Simulation summary

c-trizirconium tetranitride (I-43d); mBEEF; calculated min. direct gap: 1.089 eV; vs experiment: band gap 1.6 eV (cubic Th3P4 type, direct; spectroscopy combined with theory, soft X-ray spectroscopy)
AcScTeO6 (P312), -2% uniaxial strain along [0001]; PBEsol+D3(BJ); calculated min. direct gap: 2.959 eV